Computed values

Q: What does PBE give for the CN2Zr3 (10-10) surface [P-3m1, #164] (11.3 Å film)?
A: The computed band gap is 0.00 eV.